Computed values

Ho4CdS2 (Cmcm) by r2SCAN meta-GGA → enthalpy of formation -1.4 eV atom⁻¹
Ba4ZrN4 (P-1) by r2SCAN+rVV10 → enthalpy of formation -1.1 eV atom⁻¹